First-principles data

Cl adatom on clean Al(111) (adsorbate loading of 0.91 per nm²) was studied in r2SCAN+rVV10, where its work function change on adsorption equals 0.46 eV and its magnitude of the adsorbate's Hirshfeld spin moment equals 0.00 μB.

Within r2SCAN+rVV10, SiMe2(NMe2)2 adsorbed on bare Ti(0001) (adsorbed without dissociation, 0.84/nm²) (remark: the slab's magnetism is unchecked; the slab's magnetism is probably much exaggerated; at best metastable, as a reacted form is lower in r2SCAN+rVV10) is found to have a work function change on adsorption of -1.48 eV and a magnitude of the adsorbate's Hirshfeld spin moment of 0.83 μB.